First-principles data

[PBEsol on HSE06 geometries] zincblende gallium phosphide, Nb-on-Ga substitution, charge +1, spin 1/2, about D2d symmetry, nucleus: P with 4 Ga at 2.35 to 2.37 Å, 5.94 Å from the atom with the most spin, mean of 4 alike (remark: the isotropic part lacks core polarization; in a test radical the isotropic part was over 25% off the all-electron value): isotropic ³¹P hyperfine coupling a = -1.13 MHz, axial ³¹P hyperfine coupling b (A∥ = a + 2b) = -0.70 MHz
[HSE06] zincblende indium phosphide (F-43m, #216), complex of an O-on-P substitution and an O-on-P substitution, charge +1, spin 1/2, about Cs symmetry, nucleus: P with 4 In at 2.56 to 2.63 Å, 4.46 Å from the atom with the most spin, mean of 2 alike (remark: this charge is never the stable one; the isotropic part lacks core polarization): isotropic ³¹P hyperfine coupling a = 35.7 MHz, axial ³¹P hyperfine coupling b (A∥ = a + 2b) = 5.29 MHz